DFT results

At the GGA-PBEsol level, orthorhombic ReTa₂W₃ (space group No. 35) shows a calculated energy band gap of 0.00 eV.